DFT results

Q³ α-cristobalite SiO2(101) surface (4.9 SiOH nm⁻²), band of the O-H stretch of weakly hydrogen-bonded OH bonded to Si (the lower in wavenumber of 2 such; 4 modes per cell) at the reacting site before the step O-H* + MoOCl4 → O-MoOCl3* + HCl, 1.6 nm² cell; r²SCAN+rVV10; mean bond distance of the stretching bonds: 0.968 angstrom; Cartesian interatomic force constant along the bond: 47.1 eV/Å²; HB length (H...O): 2.30 angstrom
a-InGaZnO4 (6.9 OH/nm²), band of the Si-O stretch of OH bonded to Ga and Si (one mode per cell) at the reacting site after the step O-SiH2(NHtBu)* + H2O → O-SiH2(OH)* + tBuNH2 (earlier: SiH2(NHtBu)2 binds at O-H and loses NHtBu as tBuNH2), 1.2 nm² cell; rev-vdW-DF2 (remark: one small patch, and a learned potential made the glass; the product may have lower forms); mean bond distance of the stretching bonds: 1.686 angstrom
Ru(0001) with no preadsorbed species, band of the Si-C stretch of CH3 bonded to Si (mixed with the rock of CH3 bonded to Si; the higher in wavenumber of 2 such; one mode per cell) at the reacting site after the step SiMe3* → SiMe2* + Me* (earlier: SiMe3(NMe2) dissociates at its bond to NMe2), 1.0 nm² cell; DFT-PBEsol (remark: the product may have lower forms); mean bond distance of the stretching bonds: 1.896 angstrom
bare Ge(100), with buckled dimers (p(2×2)), band of the Ge-Cl stretch of Cl bonded to Ge (one mode per cell) at the reacting site after the step MoO2Cl2 → MoO2Cl* + Cl*, 1.3 nm² cell; r²SCAN+rVV10 (remark: the product may have lower forms); mean bond distance of the stretching bonds: 2.191 angstrom; Cartesian interatomic force constant along the bond: 11.2 eV/Å²
β-Si3N4(10-10) with 4.5 NH2 and 4.5 NH per nm², band of the antisymmetric C-H stretch of CH3 bonded to N (the 3rd highest in wavenumber of 3 such; one mode per cell) at the reacting site after the step N-H* + Hf(NMe2)4 → N-Hf(NMe2)3* + HNMe2, 1.3 nm² cell; r²SCAN+rVV10 (remark: the product may have lower forms); mean bond distance of the stretching bonds: 1.108 angstrom; Cartesian interatomic force constant along the bond: 25.4 eV/Å²
Si(111), with one OH on each top Si atom, band of the symmetric Si-C stretch of CH3 bonded to Si (mixed with the symmetric Si-O stretch of O bonded to two Si; one mode per cell) at the reacting site after the step O-H* + SiMe3(NMe2) → O-SiMe3* + HNMe2, 1.2 nm² cell; r²SCAN+rVV10 (remark: an idealized termination; the product may have lower forms); mean bond distance of the stretching bonds: 1.863 angstrom; Cartesian interatomic force constant along the bond: 15.0 eV/Å²; contrib. of named motion to band: 74 %
surface-hydroxylated α-Al2O3(0001) with bridge-bonded OH at an areal density of 15.3 nm⁻², band of the C-H stretch of CH bonded to two C and Ru (4 modes per cell) at the reacting site after the step O-H* + Ru(EtCp)2 → O-Ru(EtCp)* + EtCpH, 1.4 nm² cell; rev-vdW-DF2 (remark: the product may have lower forms); mean bond distance of the stretching bonds: 1.091 angstrom
bare Ir(111), band of the symmetric Ir-N stretch of NH2 bonded to two Ir (2 modes per cell) at the reacting site after the step N2H4 → NH2* + NH2* (N2H4 dissociates at its N-N bond), 1.0 nm² cell; rev-vdW-DF2 (remark: the product may have lower forms); mean bond distance of the stretching bonds: 2.086 angstrom
hydroxylated (-111) surface of monoclinic HfO2 with 2.3 terminal OH/nm² and 2.3 bridging OH/nm², band of the O-H stretch of OH bonded to two Hf (one mode per cell) at the reacting site after the step O-MoF5* + H2O → O-MoF4(OH)* + HF (earlier: MoF6 binds at O-H and loses F as HF), 1.3 nm² cell; r²SCAN+rVV10 (remark: other bonds also changed, which the equation doesn't show; the product may have lower forms); mean bond distance of the stretching bonds: 0.960 angstrom; Cartesian interatomic force constant along the bond: 50.5 eV/Å²
Mo(110) with no preadsorbed species, band of the C-H stretch of CH bonded to two C, Mo and Pt (mixed with the C-H stretch of CH bonded to two C and three Mo; one mode per cell) at the reacting site after the step Pt(MeCp)Me3 → Pt(MeCp)Me2* + Me*, 1.1 nm² cell; DFT-PBEsol (remark: other bonds also changed, which the equation doesn't show; the product may have lower forms); mean bond distance of the stretching bonds: 1.106 angstrom
bare AlN(10-10), band of the antisymmetric N-C stretch of CH3 bonded to N (one mode per cell) at the reacting site after the step SiMe3(NMe2) → SiMe3* + NMe2*, 0.9 nm² cell; DFT-PBEsol (remark: the product may have lower forms); mean bond distance of the stretching bonds: 1.442 angstrom
zincblende ZnS(110) surface with one H2S adsorbed per surface Zn atom and 1/3 of the molecules dissociated to SH + H, band of the less bonded S-H stretch of hydrogen-bonded SH2 bonded to Zn (2 modes per cell) at the reacting site before the step S-H* + MoO2Cl2 → S-MoO2Cl* + HCl, 1.2 nm² cell; rev-vdW-DF2; mean bond distance of the stretching bonds: 1.378 angstrom
bare W(110), band of the Mo-Cl stretch of Cl bonded to Mo and W (one mode per cell) at the reacting site after the step MoCl4* → MoCl3* + Cl* (earlier: MoCl5 dissociates at its bond to Cl), 1.1 nm² cell; rev-vdW-DF2 (remark: the product may have lower forms); mean bond distance of the stretching bonds: 2.391 angstrom
Al(111) with no preadsorbed species, band of the antisymmetric Al-O stretch of O bonded to three Al (the lower in wavenumber of 2 such; one mode per cell) at the reacting site after the step MoO2Cl2 → MoOCl2* + O*, 1.1 nm² cell; r²SCAN+rVV10 (remark: the product may have lower forms); mean bond distance of the stretching bonds: 1.834 angstrom; Cartesian interatomic force constant along the bond: 9.4 eV/Å²
adsorbate-free Si0.5Ge0.5(001)-2×1, band of the Si-H stretch of SiH bonded to two Ge and Si (one mode per cell) at the reacting site after the step SiH3CH3(g) → SiH2CH3* + H* (at the two atoms of one dimer (bare Si and bare Si)), 2.5 nm² cell; r²SCAN+rVV10 (remark: the product may have lower forms); mean bond distance of the stretching bonds: 1.493 angstrom; Cartesian interatomic force constant along the bond: 16.1 eV/Å²